compound	space group	case	method	remark	result
α-quartz SiO₂	P3₂21	nitrogen–lithium defect pair (N_{O}–Liᵢ), q = +1, S = 1/2, approximately C1 symmetry	r²SCAN on HSE06 geometries	-	integrated spin density summed over all Li sites 0.00 electrons; integrated spin density summed over all N sites 0.85 electrons; integrated spin density summed over all O sites 0.14 electrons; integrated spin density summed over all Si sites 0.00 electrons
MgO	Fm-3m	Li on Mg's site next to Li on Mg's site, charge -1, spin 1/2, about C2v symmetry	HSE06	HSE06, which gave the structure, may spread the hole too far	integrated spin density summed over all Li sites 0.00 electrons; integrated spin density summed over all Mg sites -0.01 electrons; integrated spin density summed over all O sites 1.02 electrons